Calculated properties

r2SCAN+rVV10 predicts that the reaction Si-O + H2 → Si-H + H-O of one molecule with one Si-O bond in a-SiO₂ (at one 1.63 Å bond picked as typical, with the attacked Si bonded to 4 O, and the leaving O to 2 Si at an angle of 142° to the bond) (remark: this method missed its lab check on reaction energies; a learned potential made the glass) has a G(products) − G(reactants) at 25 °C with each gas at 1 bar of 1.93 eV, a G(products) − G(reactants) at 400 °C with each gas at 1 bar of 2.41 eV and a G(products) − G(reactants) at 900 °C with each gas at 1 bar of 3.05 eV.

RPBE ΔSCF on r2SCAN+rVV10 geometries predicts that a surface Ir atom (bonded to H and 9 Ir; level with the adsorbate-free surface's top heavy atom; one of 5 alike) beside reacted H2Se (split into Se (on Ir) and 2 × H (on Ir)) on bare Ir(111) (coverage 0.98 per nm²) (remark: its lab check passed, but had no case like this; other products may be lower) has an Ir 4f7/2 BE (vs. E_F, one-point calibration to experiment) of 60.36 eV and a XPS chemical shift of Ir 4f7/2 from the substrate component of -0.44 eV.

DFT-HSE06 gives Zn/Ti co-substituted wurtzite GaN with cation-site fractions of 12.5% Zn and 12.5% Ti (stress-free, one quasi-random Ga36Zn6Ti6N48 cell) (remark: not checked against measurements) a longitudinal wave velocity along the c axis at constant electric displacement of 7.65 km/s.

PBEsol ΔSCF on r2SCAN+rVV10 geometries predicts that a C atom (in C8H10ORu; bonded to 3 H and C) of reacted RuCpEt(CO)2 (split into C8H10ORu (on Ru) and CO (on Ru)) on bare Ru(0001) (coverage 0.99 per nm²) (remark: its lab check passed, but had no case like this; other products may be lower) has a C 1s BE (vs. E_F, one-point calibration to experiment) of 284.37 eV.